Mg2Zn5STe6 (Cm) was studied in DFT-PBEsol, where its hole effective mass mh* harmonically averaged over directions equals 0.376 m0. Within DFT-r2SCAN, InSiO3 (P-31m) (on the lattice of InGeO3) is found to have an average nearest-neighbor distance of 1.790 angstrom and an average Si-site bond length (3 nearest neighbors) of 1.683 angstrom. Within LDA (VWN), LaNa3Se3 (R-3) is found to have an electron effective mass of 0.32 m0. Within DFT-r2SCAN, Si₃C₂Sn (P3m1, No. 156) (at 4 GPa) is found to have a mean density of states in a window of roughly ±0.4 eV centred on EF of 0.112 states/eV per atom. Within rev-vdW-DF2, MnRh₃O₈ (R3̄m, No. 166) is found to have a magnetic moment of 0.2 μ_B/atom. Pd₂Co₃Ni₂ (R3m, No. 160) was studied in DFT-PBEsol, where its mean atomic volume equals 12 Å³ per atom. Ir3Co (I4/mmm) (+1% uniaxial strain along [001]) was studied in PBEsol+DMFT, where its maximum long-time d-shell magnetic moment in the paramagnetic phase equals 0.492 Bohr magnetons, its maximum instantaneous local moment of a d shell equals 1.565 Bohr magnetons and its ratio of the quasiparticle effective mass to the band mass equals 1.345. KSrSb (P4/nmm, No. 129) was studied in DFT (LDA), where its 50th-percentile optical transition energy equals 2.974 eV. MnP-type RhGe (+0.75% shear strain between [010] and [001]) was studied in DFT-PBEsol, where its mean density of states in a window of roughly ±0.2 eV centred on EF equals 0.451 states/eV per atom, its strain energy equals 0.214 meV per atom and its shear stress τ equals 0.618 GPa. CaCoNiSi₂ (Imma, No. 74) was studied in DFT-PBEsol, where its formation energy per atom equals -0.7 eV per atom. LaPdAl (P6̄m2, No. 187) was studied in DFT-r2SCAN, where its mean atomic volume equals 24 Å³ per atom. COS (R3m, No. 160) was studied in HSE06+D3, where its elastic constant C33 equals 21.59 GPa, its elastic constant C44 equals 1.51 GPa and its VRH Poisson's ratio equals 0.272.